| Compound | Case | Method | Remark | Result |
|---|---|---|---|---|
| the aqueous cleavage of the Ge-O bond of Ge(OH)3-OSi(OH)3 (a cluster model of SiGe's oxide) by HF | 3 further explicit waters, etchant at 1 mol/L, associative path | PBE0-D3(BJ)/SMD//B3LYP-D4 | this method missed its lab check | Gibbs energy of the product complex relative to the separated reactants (25 °C) 11.1 kJ/mol |
| adsorbed F2 on a fluorinated wz-ZnO (10-10) surface carrying 11.9 F atoms per nm² | coverage 0.75 × 10¹⁴ cm⁻², molecular state | ωB97M-V//r2SCAN+rVV10 | not checked against measurements; the surface is metastable, as it has a lower form; at best metastable, as a reacted form is lower in r2SCAN+rVV10 | adsorption energy (negative if bound) -0.16 eV |